Calculated properties

| Crystal | Space group | Method | Minimum atomic pair distance r_min [angstrom] |
|---|---|---|---|
| Ag4Zn | C2/m | r2SCAN meta-GGA | 2.834 |
| Pd2AgSn8 | C2/m | r2SCAN meta-GGA | 2.724 |
| CoAu5In4 | Cm | DFT (PBEsol) | 2.610 |
| Ba3Zn4Ge2 | C2/m | r2SCAN meta-GGA | 2.540 |